Simulation summary

Formula; Symmetry; Functional; Volume [Å³ per atom]
CoAl₄; Cmmm, #65; r2SCAN; 14.9